DFT results

1. Na₂N₂Cl [C2/m, No. 12]: HSE06 volume 17.2 Å³ per atom